Simulation summary

## Al₅NiPt₂Ru₂ (space group P4/mmm, tetragonal), neutral ruthenium vacancy, 40-atom cell, from the pure elements
r2SCAN-L results
remark: doubtful: it includes the strain energy of another functional's geometry
formation energy: 1.56 eV

## ordered Rb₀.₅K₂.₅As (space group P3m1, trigonal), neutral potassium vacancy (next to 3 As, 3 K and 3 Rb), 24-atom cell, from the pure elements
PET-OMat-S+D3(BJ) (machine-learned potential) results
formation energy: 1.06 eV